{"compound": "La8Ag2Au", "space_group": "C2/m", "system": "197Au Mössbauer spectrum", "method": "DFT (r2SCAN)", "nuclear quadrupole splitting of Au [mm/s]": -0.48, "zz component of the Au electric-field-gradient tensor in its principal axis system [×10²¹ V/m²]": -4.10, "asymmetry parameter η of the Au EFG tensor": 0.84}
{"compound": "CaIrPtGa2", "space_group": "P4/nmm", "system": "193Ir Mössbauer spectrum", "method": "DFT (r2SCAN)", "nuclear quadrupole splitting of Ir [mm/s]": -2.28, "zz component of the Ir electric-field-gradient tensor in its principal axis system [×10²¹ V/m²]": -14.8, "asymmetry parameter η of the Ir EFG tensor": 0.00}
{"compound": "PdAu₂Ga₆ intermetallic", "space_group": "Immm", "system": "gold-197 Mössbauer spectra", "method": "DFT (r2SCAN)", "nuclear quadrupole splitting of Au [mm/s]": 0.12, "zz component of the Au electric-field-gradient tensor in its principal axis system [×10²¹ V/m²]": 1.04, "asymmetry parameter η of the Au EFG tensor": 0.75}
{"compound": "SrIrPdAl₂ intermetallic", "space_group": "P4/nmm", "system": "iridium-193 Mössbauer spectra", "method": "DFT (r2SCAN)", "nuclear quadrupole splitting of Ir [mm/s]": -1.72, "zz component of the Ir electric-field-gradient tensor in its principal axis system [×10²¹ V/m²]": -11.2, "asymmetry parameter η of the Ir EFG tensor": 0.00}
{"compound": "Ba2PdIrO6", "space_group": "C2/m", "system": "193Ir Mössbauer spectrum", "method": "DFT (r2SCAN)", "nuclear quadrupole splitting of Ir [mm/s]": 5.26, "zz component of the Ir electric-field-gradient tensor in its principal axis system [×10²¹ V/m²]": 33.3, "asymmetry parameter η of the Ir EFG tensor": 0.40}
{"compound": "IrHCl₆", "space_group": "C2/m", "system": "iridium-193 Mössbauer spectra", "method": "r2SCAN+rVV10", "nuclear quadrupole splitting of Ir [mm/s]": -3.08, "zz component of the Ir electric-field-gradient tensor in its principal axis system [×10²¹ V/m²]": -18.5, "asymmetry parameter η of the Ir EFG tensor": 0.71}
{"compound": "Au2Zn8Ga", "space_group": "C2/m", "system": "197Au Mössbauer spectrum", "method": "DFT (r2SCAN)", "nuclear quadrupole splitting of Au [mm/s]": -1.07, "zz component of the Au electric-field-gradient tensor in its principal axis system [×10²¹ V/m²]": -9.88, "asymmetry parameter η of the Au EFG tensor": 0.39}
{"compound": "strontium calcium gold germanide (SrCaAu₂Ge₂)", "space_group": "P-3m1", "system": "gold-197 Mössbauer spectra", "method": "DFT (r2SCAN)", "nuclear quadrupole splitting of Au [mm/s]": 3.54, "zz component of the Au electric-field-gradient tensor in its principal axis system [×10²¹ V/m²]": 33.4, "asymmetry parameter η of the Au EFG tensor": 0.00}
{"compound": "Ti₆RhAu intermetallic", "space_group": "Pm-3", "system": "gold-197 Mössbauer spectra", "method": "DFT (r2SCAN)", "nuclear quadrupole splitting of Au [mm/s]": 0.10, "zz component of the Au electric-field-gradient tensor in its principal axis system [×10²¹ V/m²]": 0.95, "asymmetry parameter η of the Au EFG tensor": 0.42}
{"compound": "lanthanum rhodium gold antimonide (La₂Rh₄AuSb₃)", "space_group": "P-4m2", "system": "gold-197 Mössbauer spectra", "method": "DFT (r2SCAN)", "nuclear quadrupole splitting of Au [mm/s]": 0.70, "zz component of the Au electric-field-gradient tensor in its principal axis system [×10²¹ V/m²]": 6.59, "asymmetry parameter η of the Au EFG tensor": 0.00}
{"compound": "Sc₂HfCuAu₂Zn₃", "space_group": "Amm2", "system": "gold-197 Mössbauer spectra", "method": "DFT (r2SCAN)", "nuclear quadrupole splitting of Au [mm/s]": 2.71, "zz component of the Au electric-field-gradient tensor in its principal axis system [×10²¹ V/m²]": 24.6, "asymmetry parameter η of the Au EFG tensor": 0.49}
{"compound": "CaCuAu intermetallic", "space_group": "C2/m", "system": "gold-197 Mössbauer spectra", "method": "DFT (r2SCAN)", "nuclear quadrupole splitting of Au [mm/s]": 1.46, "zz component of the Au electric-field-gradient tensor in its principal axis system [×10²¹ V/m²]": 13.6, "asymmetry parameter η of the Au EFG tensor": 0.25}